DFT results

## 2H-AlN, Y substituting for Al complexed with Mg substituting for Al, charge 0, spin 1/2, about Cs symmetry, nucleus: N with 2 Al at 1.87 to 1.88 Å, 1 Mg at 2.12 Å and 1 Y at 2.17 Å, with the most spin
DD-PBE0 on HSE06 geometries results
isotropic ¹⁴N hfcc: 22.4 MHz
¹⁴N dipolar HFCC A_dip (A∥ = A_iso + 2A_dip): 33.5 MHz
CQ(¹⁴N): 5.26 MHz
net spin within the atom's Voronoi cell: 0.710 electrons